Task: estimate the BLYP result for Ru3Si2W in P4/mmm.
Answer: average DOS within approximately ±0.4 eV of the Fermi level 0.452 states/eV per atom

Q: What does PBEsol give for the (100) surface of Na3TaS4 in I-42m (15.4 Å film)?
A: The surface energy σ is 0.36 J m⁻².

Task: estimate the r²SCAN+SOC result for neutral Vac(Zr) in HfMoRhZr in F-43m (32 atoms per supercell).
Answer: average DOS within approximately ±0.4 eV of the Fermi level 0.873 states/eV per atom

Task: estimate the OFR2 result for a neutral Si-on-Ni antisite in ScRuNiSi2 in I-4m2 (25-atom cell, from the pure elements) (remark: doubtful: it includes the strain energy of another functional's geometry).
Answer: defect formation enthalpy ΔHf 1.50 eV

Q: What does HSE06+D3 give for a sheet of gallium(II) telluride (GaTe) in R-3m (3 monolayers)?
A: The average nearest-neighbor distance is 2.553 Å, the distance between the outermost atomic planes is 22.14 Å and the mean spacing of neighbouring layers is 8.601 Å.

Task: estimate the r²SCAN+D3(BJ)-ATM result for C substituting for O (site 4 of 5) in CaGe2O5 in P-1 (5% C).
Answer: total spin moment per cell 2 Bohr magnetons and highest spin magnetic moment among all atomic sites 1.066 Bohr magnetons

Task: estimate the r2SCAN result for the (0001) MoPd2 surface in R-3m (film thickness 13.5 Å).
Answer: average nearest-neighbor distance 2.724 Å, height difference between the highest and lowest nuclei in the film 11.19 Å and shortest interatomic distance 2.714 Å

Q: What does PET-OMat-S (machine-learned potential) give for Zr2InAl in Pmmm?
A: The formation energy per atom is -0.37 eV/atom.